Q: What does HSE06 on r2SCAN+rVV10 geometries give for vacancy-compensated Sc-doped ZrO2 (monoclinic, P21/c) with 6.25% Sc on cation sites and 1.56% vacancies on O sites (film constrained in plane to the (001) net of the polar phase, biaxially strained by +2%, own lowest-energy orientation, alloy modeled by one Zr30Sc2O63 SQS) (remark: not checked against measurements)?
A: The energy of the highest filled state with respect to the polar Pca2_1 film's, with the anions as the alignment reference is 0.07 eV and the ΔE_CBM vs polar Pca21 film (anion alignment) is 0.08 eV.